Task: estimate the ωB97M-V//ωB97X-D3(BJ) result for the gas-phase reaction Ru(C2H5)Cp(CO)2 + Si(NH2)4 → Ru(NHSi(NH2)3)(C2H5)(CO)2 + CpH (second reactant: a molecular model of an amino group; surface modeled: silicon nitride) (remark: not checked against measurements; the saddle lies below the separated products; another of the model's groups binds in the highest saddle, which may lie too low).
Answer: enthalpy of activation at 298 K (singlet pathway, from separated reactants) 100.7 kJ mol⁻¹

Q: What does DFT-PBEsol give for a superlattice of alternating rutile TiO2 and HfO2 layers in the (110) orientation (3 and 1 cation planes in turn, stress-free, space group Pm, the ideal rutile cell's axes a ≤ b) (remark: not checked against measurements; the rutile cell can't hold a distortion that may lower it)?
A: The a is 4.681 Å, the lattice parameter b is 4.681 Å, the unit cell parameter c is 3.027 Å, the unit-cell volume per formula unit (V/Z) is 33.16 Å³ and the largest deviation of α, β or γ from 90° is 1.5 °.